Calculated properties

We ran r²SCAN on a (0001) slab of PtRh3Y2 [No. 166] (Y-terminated, with 3 Rh beneath) and found that its work function is 2.26 eV. When a (100) slab of Rh2CrTe4 [No. 12] (terminated by half a layer of Cr, with 2 Te beneath) is calculated with r²SCAN, the work function is 4.05 eV. When a (001) slab of CrPdTeO6 [No. 102] (terminated by half a layer of TeO2, with 2 O beneath) is calculated with r²SCAN, the work function is 5.32 eV. When a (010) slab of V15TiO24 [No. 1] (terminated by half a layer of O, with half a layer of V, half a layer of O, 2 V, 2 O, 2 O, 2 V, 2 O, 2 V, 2 O, 2 O, 2 V, 2 O and 2 V beneath) is calculated with r²SCAN, the work function is 3.91 eV.